Calculations on ZrAsSe (space group Immm) with rev-vdW-DF2 yield a formation energy per atom of -1.17 eV per atom.
Calculations on Na2AuAs (space group Cmcm) (temperature: 300) with r2SCAN+rVV10 yield a lattice contribution to the thermal conductivity at 300 K, maximized over direction (Boltzmann equation, r2SCAN functional) of 1.78 W/(m K), a κL (avg., isotopically pure, 300 K, r2SCAN-BTE) of 1.43 W/(m K), a four-phonon (4ph) share of scattering among the phonons responsible for heat transport at 300 K from the Peierls–Boltzmann equation in r2SCAN of 13.9 %, a Λ50 at 300 K (phonon BTE, r2SCAN) of 12.8 nm, a r2SCAN-BTE κl ∥ a at 300 K of 1.22 W/(m K) and a κL along b at 300 K (r2SCAN, phonon BTE) of 1.29 W/(m K).